Computed values

Within PBE, a thin film exposing the (111) face of SrH<sub>2</sub> (film thickness ~10 Å) is found to have a cell parameter a of 4.151 Å and a thickness t measured between outermost atomic centres of 8.407 Å.

Within r2SCAN, BC8 C is found to have a cell parameter a of 4.472 Å, a mass density of 3.567 g cm⁻³, a mean nearest-neighbour distance of 1.450 Å and a minimum interatomic distance excluding H atoms of 1.450 Å. Experimentally, C (lonsdaleite, P63/mmc) has a density of 3.51 g/cm³.

Within PBEsol, Pb substituting for Ti (6-fold site) in TiO (P-62m) (5.56% Pb) is found to have a cell parameter a of 4.998 Å, a c-axis lattice parameter of 2.927 Å, a ⟨d⟩ from the doped site to its 6 NNs of 2.370 Å and a per-atom volume change ΔV/V<sub>0</sub> of 4.875 %.

Within r2SCAN, Zr<sub>Hf</sub> in Hf<sub>2</sub>Ti<sub>2</sub>AlN<sub>3</sub> (P6<sub>3</sub>/mmc) (x_Zr = 8.33%) is found to have a cell parameter a of 3.104 Å, a c-axis lattice parameter of 23.98 Å, a ⟨d⟩ from the doped site to its 6 NNs of 2.266 Å and a per-atom volume change ΔV/V<sub>0</sub> of 0.213 %.